First-principles data

crystal, symmetry, system, theory, cleavage energy [J/m2]
Sb2Se3, Pnma, "isolated sheet, 2 ML", PBE+D3(BJ), 0.6